Hf2Zr3TaN6 [P3m1] by AM05 => atomic volume 11 Å³/atom
sinoite (Si2N2O), biaxially strained by -4.5% in the (010) plane by GGA-PBEsol (remark: doubtful) => directionally averaged hole effective mass (harmonic mean) 2.540 m0
monoclinic VTiO4 [Pc], biaxially strained by -1.5% in the (010) plane by PW91 => magnetic moment per atom 0.2 μB/atom
hcp Nb [P63/mmc] by TPSS => DOS near E_F (about ±0.2 eV) 1.377 states/eV per atom